{"formula": "a-Si3N4 surface bearing 4.3 NH2 groups and 4.3 NH groups per nm²", "case": "reaction N-H* + Ru(EtCp)2 → N-Ru(EtCp)* + EtCpH (Ru(EtCp)2 = bis(ethylcyclopentadienyl)ruthenium) at a full inhibitor layer of benzotriazole (bound by benzotriazole + NH2* → C6H4N3* + NH3; 3.4 per nm²), less one molecule per cell,, 1.16 nm² supercell, gas pressure 10 Pa", "xc": "transition-state theory on HSE06-D3(BJ)//r2SCAN+rVV10", "remark": "not checked against measurements; its edge-sharing tetrahedra may be unusually reactive; one patch of a glass that a learned potential made; the slab has a lower form; with estimated vibrations", "Ea(from adsorbed state, 250 °C) in the Arrhenius rate law [eV]": 3.04, "log10 of the first-order rate constant for reaction of the adsorbed species, in s⁻¹, at 250 °C": -16.3, "log10 of the rate constant of the reverse reaction in s⁻¹ at 250 °C": 5.7, "Arrhenius activation energy for product desorption into the gas phase at 250 °C [eV]": 0.58, "log10[k_des(product) (s⁻¹)] at 250 °C": 12.8, "decadic logarithm of the reaction probability per incident molecule at 250 °C": -24.9}
{"formula": "clean TiN(100)", "case": "reaction [C6H13S]* + MoCl5 → Cl* + [C6H13S]MoCl4 at a full inhibitor layer of hexanethiol (bound by HexSH → C6H13S* + ½ H2; 5.6 per nm²), 1.78 nm² supercell, gas pressure 10 Pa", "xc": "transition-state theory on rev-vdW-DF2//r2SCAN+rVV10", "remark": "not checked against measurements; a higher saddle may lie on the way; from a constrained structure, not a true saddle; the adsorbed precursor is ionized, so this holds only at about one per cell; with estimated vibrations", "Ea(from adsorbed state, 400 °C) in the Arrhenius rate law [eV]": 2.83, "log10 of the first-order rate constant for reaction of the adsorbed species, in s⁻¹, at 400 °C": -9.9}
{"formula": "W (110), bare", "case": "reaction HfCp(NMe2)3 → C11H22HfN3* + H* (by C-H scission; HfCp(NMe2)3 = (cyclopentadienyl)tris(dimethylamido)hafnium) at a full inhibitor layer of 1-hexyne (bound by BuCCH → C6H9* + ½ H2; 5.4 per nm²), 1.48 nm² supercell, gas pressure 10 Pa", "xc": "transition-state theory on r2SCAN+rVV10", "remark": "not checked against measurements; from a constrained structure, not a true saddle; with estimated vibrations", "Ea(from adsorbed state, 250 °C) in the Arrhenius rate law [eV]": 4.96, "log10 of the frequency factor for reaction of the adsorbed molecule in s⁻¹ at 250 °C": 8.2, "log10 of the first-order rate constant for reaction of the adsorbed species, in s⁻¹, at 250 °C": -39.6, "decadic logarithm of the reaction probability per incident molecule at 250 °C": -53.6}
{"formula": "methylated amorphous SiO2 with 2.8 × 10¹⁴ Si-CH3/cm² and 1.4 × 10¹⁴ OH/cm² (SiOCH model)", "case": "reaction C3H9Si* + H2 → C3H10Si + H* at a full inhibitor layer of (diethylamino)trimethylsilane (bound by SiMe3(NEt2) + H* → SiC3H9* + C4H11N; 0.7 per nm²), 1.45 nm² supercell, gas pressure 10 Pa", "xc": "transition-state theory on rev-vdW-DF2//r2SCAN+rVV10", "remark": "r2SCAN+rVV10 missed its lab check on layers' densities and losses; one patch of a glass that a learned potential made; the slab may have a lower form", "Ea(from adsorbed state, 250 °C) in the Arrhenius rate law [eV]": 2.54, "log10 of the first-order rate constant for reaction of the adsorbed species, in s⁻¹, at 250 °C": -14.0, "log10 of the rate constant of the reverse reaction in s⁻¹ at 250 °C": -2.6, "Arrhenius activation energy for product desorption into the gas phase at 250 °C [eV]": 0.34, "log10[k_des(product) (s⁻¹)] at 250 °C": 12.5, "decadic logarithm of the reaction probability per incident molecule at 250 °C": -26.9}
{"formula": "amorphous Ta2O5 with 4.7×10¹⁴ OH/cm²", "case": "reaction O-H* + Ru(acac)3 → O-Ru(acac)2* + Hacac (Ru(acac)3 = tris(acetylacetonato)ruthenium), 1.27 nm² supercell, gas pressure 10 Pa", "xc": "transition-state theory on HSE06-D3(BJ)//r2SCAN+rVV10", "remark": "r2SCAN+rVV10 missed its lab check on sticking probabilities; crowded by its periodic images; one patch of a glass that a learned potential made; the slab has a lower form", "Ea(from adsorbed state, 250 °C) in the Arrhenius rate law [eV]": 1.76, "log10 of the first-order rate constant for reaction of the adsorbed species, in s⁻¹, at 250 °C": -3.3, "log10 of the rate constant of the reverse reaction in s⁻¹ at 250 °C": -0.1, "decadic logarithm of the reaction probability per incident molecule at 250 °C": -5.7}
{"formula": "Ru (0001), bare", "case": "reaction Ru(tmm)(CO)3 → C7H5O3Ru* + H* (by C-H scission; Ru(tmm)(CO)3 = tricarbonyl(trimethylenemethane)ruthenium) at a full inhibitor layer of 2,2,6,6-tetramethyl-3,5-heptanedione (enol) (bound by Hthd → C11H19O2* + ½ H2; 1.9 per nm²), 1.57 nm² supercell, gas pressure 10 Pa", "xc": "transition-state theory on r2SCAN+rVV10", "remark": "not checked against measurements; an unconfirmed saddle; the inhibitors move aside, over an unknown barrier; the top may be a constrained point on the way into the layer; with estimated vibrations", "Ea(from adsorbed state, 250 °C) in the Arrhenius rate law [eV]": 2.11, "log10 of the frequency factor for reaction of the adsorbed molecule in s⁻¹ at 250 °C": 12.5, "log10 of the first-order rate constant for reaction of the adsorbed species, in s⁻¹, at 250 °C": -7.8, "log10 of the rate constant of the reverse reaction in s⁻¹ at 250 °C": 6.7, "decadic logarithm of the reaction probability per incident molecule at 250 °C": -20.7}
{"formula": "amorphous HfO2 with 6.7×10¹⁴ OH/cm²", "case": "reaction Hf(NMe2)4 → HfC8H24N4(H)* (in which the surface's O-H bond parts, with what it took from the surface in brackets; Hf(NMe2)4 = tetrakis(dimethylamido)hafnium) at a full inhibitor layer of aniline (bound by aniline + OH* → C6H6N* + H2O; 4.2 per nm²), 1.19 nm² supercell, gas pressure 10 Pa", "xc": "transition-state theory on HSE06-D3(BJ)//r2SCAN+rVV10", "remark": "not checked against measurements; one patch of a glass that a learned potential made; with estimated vibrations", "Ea(from adsorbed state, 250 °C) in the Arrhenius rate law [eV]": 1.53, "log10 of the first-order rate constant for reaction of the adsorbed species, in s⁻¹, at 250 °C": -5.7, "log10 of the forward rate per site in s⁻¹ at 250 °C, ignoring the reverse reaction": -14.1}
{"formula": "Cu (111), bare", "case": "reaction Hf(NMe2)4 → C8H23HfN4* + H* (by C-H scission; Hf(NMe2)4 = tetrakis(dimethylamido)hafnium) at a full inhibitor layer of hexafluoroacetylacetone (enol) (bound by Hhfac → C5HO2F6* + ½ H2; 2.7 per nm²), 1.48 nm² supercell, gas pressure 10 Pa", "xc": "transition-state theory on rev-vdW-DF2//r2SCAN+rVV10", "remark": "not checked against measurements; the inhibitors move aside, over an unknown barrier; with estimated vibrations", "Ea(from adsorbed state, 250 °C) in the Arrhenius rate law [eV]": 1.08, "log10 of the first-order rate constant for reaction of the adsorbed species, in s⁻¹, at 250 °C": -0.5, "log10 of the rate constant of the reverse reaction in s⁻¹ at 250 °C": 7.7, "decadic logarithm of the reaction probability per incident molecule at 250 °C": -15.9}
{"formula": "amorphous Al2O3 with 7.2×10¹⁴ OH/cm²", "case": "reaction O-H* + AlMe3 → O-AlMe2* + CH4 (AlMe3 = trimethylaluminium), 1.11 nm² supercell, gas pressure 10 Pa", "xc": "transition-state theory on ωB97M-V//r2SCAN+rVV10", "remark": "r2SCAN+rVV10 missed its lab check on sticking probabilities; a lower path may exist; includes a surface proton's move; one patch of a glass that a learned potential made; the slab has a lower form", "Ea(from adsorbed state, 250 °C) in the Arrhenius rate law [eV]": 0.44, "log10 of the first-order rate constant for reaction of the adsorbed species, in s⁻¹, at 250 °C": 8.5}
{"formula": "bare Pt(111)", "case": "reaction Hf(NMe2)4 → C8H23HfN4* + H* (by C-H scission; Hf(NMe2)4 = tetrakis(dimethylamido)hafnium) at a full inhibitor layer of 3-hexyne (bound by hexyne → C6H9* + ½ H2; 3.0 per nm²), 1.67 nm² cell, gas at 10 Pa", "xc": "transition-state theory on r2SCAN+rVV10", "remark": "not checked against measurements; with estimated vibrations", "Ea(from adsorbed state, 250 °C) in the Arrhenius rate law [eV]": 1.27, "log10 of the frequency factor for reaction of the adsorbed molecule in s⁻¹ at 250 °C": 9.2, "log10 of the first-order rate constant for reaction of the adsorbed species, in s⁻¹, at 250 °C": -3.0, "decadic logarithm of the reaction probability per incident molecule at 250 °C": -15.6}